First-principles data

crystal & space group & case & method & remark & result \\
\hline
hydroxylated Al2O3(0001) of the α phase, with 15.3 bridging OH groups per nm² & - & reaction O-H* + Ti(OEt)4 → O-Ti(OEt)3* + EtOH (first ligand exchange), 1.37 nm² cell & transition-state theory on rev-vdW-DF2//r²SCAN+rVV10 & r2SCAN+rVV10 missed its lab check on barriers; the products lie above the transition state & log10 surface reaction rate constant (s⁻¹, from the adsorbed state, 100 °C) 9.6; log10 surface reaction rate constant (s⁻¹, from the adsorbed state, 200 °C) 10.2; log10 surface reaction rate constant (s⁻¹, from the adsorbed state, 300 °C) 10.7; log10 surface reaction rate constant (s⁻¹, from the adsorbed state, 400 °C) 11.0 \\
bare (111) facet of bixbyite-structured In2O3 & - & ligand transfer O* + POCl3 → O-POCl2* + Cl*, which hands Cl to a top In atom (originally bonded to 5 O), 1.78 nm² cell & RPBE//r²SCAN+rVV10 & not checked against measurements; the ligand ends on another atom & activation energy from the initial state 0.68 eV; TS energy relative to separated reactants 0.62 eV; E_a,rev 2.11 eV; highest overall barrier between any state and a later state on the energy profile 0.68 eV \\
clean Si(100)-p(2×2) (buckled dimers) + 13.5 F/nm² & - & one impact of a neutral 25 eV Kr atom, incident along the normal, aimed at a point 0.1 Å from the highest Si atom, on a line that passes 1.30 Å from F 0.8 Å above the top and 1.50 Å from F 0.6 Å above the top, slab at 0 K & RPBE on r²SCAN geometries & not checked against measurements; the slab is thin for this impact; one trajectory, not a mean & net energy change of the relaxed slab plus any departed species at rest, relative to the pristine slab and the free projectile 3.98 eV \\
HZO & #4 & Br substitutional on O, an ordered alloy, on the 2a site with 2 Zr + 1 Hf + 1 O neighbours at a mean 2.21 Å & DD-RSH-CAM & - & d_NN(Br–Zr) at q = +1 2.46 Å; off-centre displacement of the Br atom at charge +1 0.37 Å; d_NN(Br–Zr) at q = 0 2.44 Å; off-centre displacement of the Br atom at charge 0 0.31 Å; d_NN(Br–Zr) at q = -1 2.49 Å; off-centre displacement of the Br atom at charge -1 0.32 Å \\